Calculated properties

compound; symmetry; theory; θ_D^el [K]
K2PtI4; P4/mmm; DFT (PBEsol); 104.3
Pd5AuCu4; Amm2; SevenNet-0 (machine-learned potential); 221.6
La2Fe4AsPN2; Amm2; MACE-MPA-0 (machine-learned potential); 355.7
HgAl2Te2Se2; P1; DFT (PBEsol); 195.5